Computed values

Q: What does r²SCAN give for monoclinic Cu2CoRhO4 (copper cobalt rhodium oxide) (C2/m, no. 12)?
A: The static dielectric constant is 11.9.

Q: What does r²SCAN+rVV10 give for rhombohedral Bi2SnPo2Te2 (R-3m, no. 166)?
A: The static dielectric constant is 166.2.

Q: What does r²SCAN give for anti-La2O3-type Mg3Sb2?
A: The static dielectric constant is 26.8.

Q: What does r²SCAN give for monoclinic Sc2Ge2O7 (C2/c, no. 15)?
A: The static dielectric constant is 18.2.

Task: estimate the r²SCAN result for orthorhombic KCu2GaS3 (potassium copper gallium sulfide) (Ama2, no. 40).
Answer: static dielectric constant 15.3

Task: estimate the r²SCAN+rVV10 result for tetragonal Na2HgI4 (sodium mercury iodide) (I-42m, no. 121).
Answer: static dielectric constant 7.4

Task: estimate the r²SCAN+rVV10 result for beta-GaSe.
Answer: static dielectric constant 8.9
As measured, it has a static permittivity of 10.6 (hexagonal, in the basal plane).

Task: estimate the r²SCAN+rVV10 result for orthorhombic Cs2SiAs2 (Ibam, no. 72).
Answer: static dielectric constant 9.2

Task: estimate the r²SCAN+rVV10 result for rhombohedral LaCaN2H (R3m, no. 160).
Answer: static dielectric constant 36.6

Q: What does r²SCAN+rVV10 give for orthorhombic BeSe2C2N2 (Fdd2, no. 43)?
A: The static dielectric constant is 3.8.

Q: What does r²SCAN give for rhombohedral BaI2O6 (R3, no. 146)?
A: The static dielectric constant is 9.2.

Task: estimate the r²SCAN result for tetragonal ZrO2.
Answer: static dielectric constant 55.9
In experiments on ZrO2 (P42/nmc), the static permittivity is 26 (tetragonal, ceramic, 298 K, at 100 kHz).

Task: estimate the r²SCAN result for triclinic Cu2As3P (P-1, no. 2).
Answer: static dielectric constant 19.0

Task: estimate the r²SCAN+rVV10 result for rhombohedral Na4HgSb2 (sodium mercury antimonide) (R-3m, no. 166).
Answer: static dielectric constant 9.6

Task: estimate the r²SCAN+rVV10 result for tetragonal LuOI (P4/nmm, no. 129).
Answer: static dielectric constant 13.1

Task: estimate the r²SCAN result for RbTlS (P3m1).
Answer: static dielectric constant 9.5

Q: What does r²SCAN+rVV10 give for rhombohedral CrP2H (R-3m, no. 166)?
A: The static dielectric constant is 22.6.

Q: What does r²SCAN give for triclinic Nd6Ti8O25 (neodymium titanium oxide) (P-1, no. 2)?
A: The static dielectric constant is 50.6.

Task: estimate the r²SCAN result for monoclinic MoTeO6 (Pc, no. 7).
Answer: static dielectric constant 17.6

Q: What does r²SCAN give for tetragonal MgNa2GeS4 (I-42m, no. 121)?
A: The static dielectric constant is 12.3.

Task: estimate the r²SCAN result for NaPbF3 (P63).
Answer: static dielectric constant 12.2

Task: estimate the HSE06 result for orthorhombic BiCO3F (Amm2, no. 38).
Answer: static dielectric constant 22.3

Q: What does r²SCAN+rVV10 give for KCuZnS2 (I-4m2)?
A: The static dielectric constant is 10.7.

Task: estimate the r²SCAN+rVV10 result for hexagonal Cs6HgSe4 (cesium mercury selenide) (P63mc, no. 186).
Answer: static dielectric constant 8.2